optB88-vdW//r2SCAN+rVV10 run on amorphous Si3N4 with 4.3 NH2 and 4.3 NH per nm², MoCl5 adsorbed on a full inhibitor layer of octylphosphonic acid (bound by OctPO3H2 + NH2* → PC8H18O3* + NH3; 4.3 per nm²), less one molecule per cell,, 1.16 nm² cell (remark: not checked against measurements; one patch of a glass that a learned potential made; the reference layer relaxed to a lower form; the slab has a lower form) finished: energy of molecular adsorption, with negative values meaning bound = -0.71 eV
r²SCAN run on low-density amorphous InGaZnO₄ (4.75 g/cm³), In atom (bonded to 6 O; 2.53 Å from the defect) at interstitial H (charge -1; as a hydroxyl; nearest metals Zn at 2.4 Å, In at 2.5 Å, Zn at 2.5 Å, Zn at 2.9 Å and Ga at 3.1 Å) (remark: not checked against measurements; a learned potential made the glass; metals trap two of the electrons, and in HSE06 such forms are almost never as stable as charge +1; without the cell's charged background, about 0.2 eV higher per unit of positive charge; with the core hole its sign may differ) finished: ΔEB(In 1s, initial state) with respect to the pristine-film In average = -0.40 eV, In 1s binding energy shift in the initial-state approximation, relative to the same atom without the defect = 0.19 eV
rev-vdW-DF2//r2SCAN+rVV10 run on SiOCH model surface of methylated a-SiO₂ (2.8 Si-CH₃/nm², 1.4 OH/nm²), reaction Ru(tmm)(CO)3 → Ru(tmm)(CO)2* + CO (Ru(tmm)(CO)3 = tricarbonyl(trimethylenemethane)ruthenium), 1.45 nm² supercell (remark: r2SCAN+rVV10 missed its lab check on barriers; one patch of a glass that a learned potential made; the slab may have a lower form) finished: activation energy Ea referenced to the adsorbed state = 1.76 eV, ETS − E(separated reactants) = 1.21 eV
ωB97X-D3(BJ) run on gaseous HfCpCl, name: chloro(cyclopentadienyl)hafnium (remark: a ground state's spin is unsure) finished: shortest distance from the central hafnium atom to a ligand carbon atom = 2.486 Å, longest Hf–C distance from the central atom to a ligand = 2.517 Å, distance between the hafnium and chlorine atoms = 2.343 Å, θ(Cl-Hf-Cp) = 179 °
detailed balance with unit sticking on r2SCAN+rVV10//rev-vdW-DF2 run on SiI₃N(C(CH₃)(NCH₃))(CH₃) adsorbed on Ni/Si-terminated NiSi(111) (remark: the same calculation in rev-vdW-DF2 missed its lab check on binding energies; a lower, chelated state may have been missed; some starts fell apart, so it may be short-lived) finished: log10(k_des/s⁻¹) at 200 °C = 6.1, log10(k_des/s⁻¹) at 300 °C = 8.7, log10(k_des/s⁻¹) at 400 °C = 10.4
r²SCAN run on a-InZnO (In:Zn = 1:2), O atom (bonded to 1 In and 3 Zn; 3.19 Å from the defect) at interstitial H (charge +1; as a hydroxyl; nearest metals Zn at 2.4 Å, Zn at 2.6 Å, Zn at 2.6 Å, In at 2.7 Å and In at 2.8 Å) (remark: such values missed their lab check; a learned potential made the glass) finished: electric quadrupole coupling constant C_Q of the O-17 nucleus = 2.16 MHz, quadrupolar asymmetry parameter ηQ = 0.76
r²SCAN run on interstitial H in amorphous In-Zn oxide (In:Zn = 1:3), charge +1, as a hydroxyl whose O is bonded to Zn at 2.05 Å, Zn at 2.09 Å, Zn at 2.13 Å, with the next O 2.22 Å from H (remark: a learned potential made the glass; this method's wavenumbers just missed their lab check) finished: O-H stretching frequency in the harmonic approximation = 3687 1/cm, O–H bond length = 0.968 Å, QB(H) = 0.55 e
ωB97M-V//PBE0-D3(BJ) run on gas-phase reaction Ga(OEt)3 + H2S → Ga(OEt)2(SH) + EtOH (remark: not checked against measurements) finished: ΔH_rxn at 298 K = -32.9 kJ/mol, ΔG_rxn at 298 K and 1 bar = -42 kJ/mol, ΔG_rxn at 500 K and 1 bar = -50 kJ/mol, ΔG_rxn at 700 K and 1 bar = -58 kJ/mol
HSE06 on r2SCAN geometries run on a-InZnO (In:Zn = 2:1), In atom (bonded to 6 O; 3.24 Å from the defect) at an O vacancy holding one H (charge +1; as H on metal; the missing O was bonded to 3 In; nearest metals In at 2.0 Å, In at 2.1 Å, In at 2.8 Å, In at 3.3 Å and In at 3.7 Å) (remark: such values missed their lab check, which had only other elements; a learned potential made the glass) finished: QCC C_Q for In-115 = -184 MHz
r2SCAN+rVV10 run on unsupported 6-cation-layer slab model of the brookite TiO₂ (001) surface, hkl in the 9.2 × 5.4 × 5.1 Å cell setting, O → 2 F substitution at a coverage of 1 per 50 Å² on each surface (remark: not checked against measurements) finished: cation interlayer relaxation Δd_1,2 vs. bulk (counted from the surface inward, top and bottom averaged) = -0.8 %, cation interlayer relaxation Δd_2,3 vs. bulk (counted from the surface inward, top and bottom averaged) = 0.8 %, cation interlayer relaxation Δd_3,4 vs. bulk (counted from the surface inward, top and bottom averaged) = -0.6 %
HSE run on V_O defect in the interface region of a-Al₂O₃ on a-InGaZn₄O₇, at a depth of 1.0 Å in amorphous InGaZn₄O₇ from interface 1, with 1 Al, 2 Ga and 1 Zn nearest neighbors (remark: one site in one model; one charge is only metastable; the glass itself may hold the carrier; not converged with the cell's size; a lower structure may be missing; this method missed its lab check; includes rebonding) finished: ΔQ (+2/0) = 25.5 amu^½ Å
r²SCAN run on W self-diffusion along the Σ9 (114)[1-10] symmetric tilt grain boundary in bcc W (remark: this method missed its lab check) finished: W vacancy formation energy = 2.15 eV, E^f_SIA (W) = 1.99 eV